First-principles data

| compound | space group | case | functional | result |
|---|---|---|---|---|
| AlCo3W2 | Cmmm | - | DFT (PBEsol) | density of states within about 0.2 eV of the Fermi energy 0.723 states/eV per atom; Hill shear modulus 118.9 GPa; Young's modulus (Voigt–Reuss–Hill average) 310.5 GPa; polycrystalline Poisson's ratio ν (Hill average) 0.306; polycrystalline P-wave velocity 5.745 km s⁻¹; S-wave velocity of the polycrystalline material 3.037 km s⁻¹ |
| Ga3La2Ca | P4/mmm | +2.4% uniaxial strain along [001], other dimensions held | DFT (PBEsol) | density of states within about 0.2 eV of the Fermi energy 0.814 states/eV per atom; ΔE vs. the undeformed cell 3.228 meV atom⁻¹; uniaxial stress σ (positive in tension) 1.625 GPa |